When the reaction Ru(tmm)(CO)3 → Ru(CO)3* + tmm* (Ru(tmm)(CO)3 = tricarbonyl(trimethylenemethane)ruthenium) on W(110), with half a layer of O in threefold hollows (2×1) (1.13 nm² cell) is calculated with r²SCAN+rVV10 (remark: not checked against measurements), the annealed-surface reaction energy, separated reactants to adsorbed products is -2.47 eV.